Simulation summary

L12 ZrRh$_{3}$, r2SCAN structure; PBEsol + Boltzmann transport with a constant mean free path (remark: the same calculation in r2SCAN missed its lab check); Hall carrier concentration n$_{H}$ at 295 K (from the magnitude of the mean R$_{H}$): 4.84 ×10²² cm⁻³; μ$_{H}$(295 K) per nm of mean free path: 1.79 cm²/Vs
the reaction CCHCO* → CHC* + CO* on Co(0001); RPBE//rev-vdW-DF2 (remark: not checked against measurements); reaction energy relative to isolated adsorbed species, without coadsorbate interactions: -0.87 eV